Simulation summary

With HSE06, we obtain for Mg on Si's site next to N on O's site in alpha-quartz SiO2 (P3221) (charge 0, spin 1/2, about C1 symmetry, nucleus: O with 1 N at 1.34 Å and 1 Si at 1.71 Å, 1.34 Å from the atom with the most spin) a p-orbital spin population in the atom's PAW sphere of 0.164 electrons.

Calculations on an interstitial B atom in baddeleyite-type HfO2 (charge +2, spin 1/2, about C1 symmetry, nucleus: O with 1 B at 1.44 Å and 3 Hf at 2.15 to 2.26 Å, 1.44 Å from the atom with the most spin) with HSE06 (remark: this charge is never the stable one) yield a p-orbital spin population in the atom's PAW sphere of 0.043 electrons.